Calculated properties

Q: What does PBEsol give for a neutral N-site vacancy (site 1 of 4) in SiGe<sub>3</sub>N<sub>4</sub>O<sub>2</sub> (P1, No. 1) (pure-element reservoirs, 30-atom supercell) (remark: doubtful)?
A: The formation energy is 3.79 eV.

Q: What does PBEsol give for a (111) slab of LaB<sub>6</sub> (Pm-3m, No. 221) (7.2 Å slab)?
A: The work function is 4.50 eV.
In experiments on it, the work function is 2.9 eV (single crystal, (111) face, thermionic and retarding methods).

Q: What does PBEsol give for the (10-10) surface of NiAs-type PtSn (P63/mmc) (14.3 Å film)?
A: The density of states within about 0.2 eV of the Fermi level is 0.436 states/eV per atom.

Task: estimate the PBE+D3(BJ) result for a 2D sheet of CuSnO<sub>2</sub> (P4mm, No. 99) (1-layer).
Answer: mean distance to the nearest neighbour 2.021 Å, height between the outermost atoms 1.552 Å and lattice constant a 3.821 Å